hybrid DFT (HSE06) predicts that a La-for-Hf substitution (LaHf) in monoclinic HfO2 (charge +1, spin 1, about C1 symmetry, nucleus: O with 3 Hf at 2.08 to 2.25 Å and 1 O at 2.29 Å, 2.29 Å from the atom with the most spin) (remark: a lower, rearranged state exists) has an atomic p spin population ρp (PAW sphere) of 0.362 electrons. PBEsol ΔSCF on r2SCAN+rVV10 geometries predicts that a Cl atom (bonded to Ta, and to Si of the surface; one of 2 alike) of intact adsorbed TaCl5 on uncovered (111) face of CoSi2 with a terminal silicon–cobalt–silicon trilayer (coverage 0.91 per nm²) (remark: its lab check passed, but had no case like this; at best metastable, as a reacted form is lower) has a Cl 2p3/2 BE (vs. EF, one-point calibration to experiment) of 198.99 eV. PBEsol ΔSCF on HSE06 geometries gives a Ga atom (bonded to 5 O at 1.82 to 2.03 Å; 4.1 Å from the defect's centre; 2.2 Å into the amorphous InGa3Zn2O8 from the interface) at C on O's site with added H (charge +4; spin moment 1 μB; 1.0 Å into the amorphous InGa3Zn2O8 from the interface) in a stack of non-crystalline HfO2 layer over a non-crystalline InGa3Zn2O8 underlayer (remark: atoms' shifts narrowly missed their lab check; one small model of the interface; the mean of any spin-split line; includes a wider rearrangement of the stack; atoms move off their sites; a lower structure may be missing) a Ga 2p chemical shift relative to the same atom in the absence of the defect of 0.41 eV. hybrid DFT (HSE06) predicts that a H–H defect pair (H_i–H_i) in theta-Al2O3 (C2/m) (in its lowest form at each charge) (remark: the pair may not be bound; not checked against measurements) has a relaxation volume of the defect with charge +2, electron chemical potential at the VBM of 5.6 Å^3, a relaxation volume ΔV_rel of the +2 charge state, Fermi energy at the conduction band edge of 20.1 Å^3, a strain derivative of the defect formation energy, dE_f/dε, for biaxial tension in the (001) plane, q = +2, EF at the VBM of -142 meV/% and a slope of defect formation energy vs. tensile strain, uniaxial stress along [100], charge +2, Fermi level at the valence band edge of -61 meV/%. CCSD(T)//ωB97X-D3(BJ) predicts that the gas-phase dissociative ionization e⁻ + SiMe(NCO) → SiMe + NCO⁺ + 2 e⁻ (remark: not checked against measurements) has an Eth (thermochemical, 0 K) of 16.49 eV. LC-ωPBE-D3(BJ)/SMD//B3LYP-D4 predicts that the reaction of HCl with In(OH)2(H2O)–NHIn(OH)2(H2O) (model compound for InN) that cleaves the In–N linkage in aqueous solution (3 further explicit waters, etchant at 1 mol/L, its parts already together, a path on which the metal first binds the new group) (remark: this method missed its lab check; the change with temperature is unreliable; the metal has fewer neighbors than in many solids, so may react far more easily than its film; the metal may hold too few waters; ωB97M-V's barriers on metals are below measured ones; forms with a further bridge, which can be much lower, were left out) has a per-bond log10 TST rate (rate in s⁻¹) for 1 M preassociated etchant at T = 80 °C of 3.9. r2SCAN ΔSCF predicts that an Al–Li defect pair (AlZn–LiZn) in GaInO4Zn (P2/m) (Ga and Zn ordered in rows, charge 0, atom: O with 2 Ga at 1.87 to 2.03 Å, 1 Li at 1.96 Å and 1 Zn at 1.96 Å, 2.0 Å from the defect) (remark: such values missed their lab check) has an O 1s BE shift referenced to the same crystallographic site in the pristine host of -0.36 eV, an O 1s core-level shift with respect to the site-averaged pristine bulk value of -0.28 eV, an O 1s initial-state CLS vs. the equivalent site in defect-free bulk of -0.45 eV and a screening contribution to the O 1s binding-energy shift with respect to the corresponding site in the pristine crystal of 0.09 eV. r2SCAN+rVV10 gives an N atom (in C6H18HfN3; bonded to 2 C and Hf, and to Ti of the surface; one of 2 alike) of the adsorbed product of the step Hf(NMe2)4 → Hf(NMe2)3* + NMe2* on bare TiN(100) surface (coverage 0.86 per nm²) (remark: the program warned about the relaxation's electronic state; the product may have lower forms) a d(N–C) of 1.46 Å, a d(N–Hf) of 2.12 Å, an interatomic distance of the N-Ti bond (adsorbate to substrate) of 2.36 Å and a height above the topmost non-hydrogen atom of the adsorbate-free surface of 2.3 Å.